We ran LAK on r²SCAN geometries on rutile GeO2 (P42/mnm) with Ta on 6.25% of the Ge sites (2.2×10²¹ cm⁻³) (periodic array of neutral dopants, at the undoped r2SCAN lattice, no spin-orbit coupling) (remark: not checked against measurements) and found that its calculated mean energy of the majority-spin Ta d level in the gap (above the valence band edge) is 3.13 eV, its calculated bottom of the majority-spin Ta d level in the gap (above the valence band edge) is 3.01 eV, its calculated top of the majority-spin Ta d level in the gap (above the valence band edge) is 3.21 eV, its filling of the majority-spin Ta d level in the gap is 99 % and its share on Ta of the majority-spin Ta d level in the gap is 77 %.

We ran r²SCAN on interstitial H near SiO2 on polar Al0.25Ga0.75N faces (3.6 Angstrom into the amorphous SiO2 layer from interface 2, the N-face (000-1) Al0.25Ga0.75N/SiO2 interface, +1 state bonded to 1 O, -1 state bonded to 1 Ga, Fermi level at the top of the Al0.25Ga0.75N valence band, against H2 molecules) (remark: one site in one model; includes a wider rearrangement of the stack; not checked against measurements) and found that its formation energy (charge -1) is 2.91 eV.

When Be on B's site next to Be on B's site in BN [F-43m] (charge -1, spin 1/2, about C2v symmetry, nucleus: B with 4 N at 1.49 to 1.58 Å, 1.49 Å from the atom with the most spin, mean of 2 alike) is calculated with HSE06, the quadrupole coupling eQVzz/h of ¹¹B is -0.57 MHz, the field-gradient asymmetry η is 0.04, the net spin on the atom (in its Voronoi cell) is -0.007 electrons, the net s spin on the atom (in its PAW sphere) is -0.003 electrons and the net p spin on the atom (in its PAW sphere) is -0.011 electrons.

When the Pd interstitial in A-La2O3 (in the lowest-lying minimum on its diffusion path) is calculated with HSE06 (remark: a rival form or path lies close; not checked against measurements), the lowest principal value of the elastic dipole (positive if it expands the crystal) (charge +2, Fermi level at the valence band top) is 8.5 eV, the middle principal value of the elastic dipole (positive if it expands the crystal) (charge +2, Fermi level at the valence band top) is 12.3 eV and the highest principal value of the elastic dipole (positive if it expands the crystal) (charge +2, Fermi level at the valence band top) is 19.4 eV.

When the reaction HF(g) → F(surface) + 1/2 H2(g) on F-covered Ru(10-10) at a coverage of 4.4 F atoms/nm², starting from the clean surface (0.92 nm² slab cell) is calculated with r²SCAN+rVV10 (remark: this method missed its lab check; its electronic state is in doubt; r2SCAN+rVV10's magnetism here may be an artefact), the mean reaction energy (from zero up to this coverage) is -0.75 eV.

When O in fcc Au: grain-boundary diffusion, Σ9 (221)[1-10] symmetric tilt is calculated with PBEsol (remark: the same calculation in r2SCAN missed its lab check), the segregation energy from its most stable site in bulk Au (negative if bound) is -0.55 eV.

We ran RPBE on TiAl [P4/mmm] (L10 structure, in tension along [101], other stresses relaxed) and found that its true tensile stress (at 1% tensile strain) is 1.77 GPa, its true tensile stress (at 2.5% tensile strain) is 4.02 GPa, its true tensile stress (at 5% tensile strain) is 6.94 GPa, its true tensile stress (at 7.5% tensile strain) is 9.27 GPa, its true tensile stress (at 10% tensile strain) is 10.9 GPa and its true tensile stress (at 12.5% tensile strain) is 12.0 GPa.

We ran HSE06 on r²SCAN+rVV10 geometries on the antipolar Pbca phase of HfO2 with Al and Ta substituted on 6.25% and 6.25% of the cation sites, respectively (Hf28Al2Ta2O64 SQS supercell, one configuration, matched to the polar phase's (001) plane at -2% biaxial strain, own lowest-energy orientation) (remark: not checked against measurements) and found that its calculated band gap (counting any defect levels) is 5.27 eV.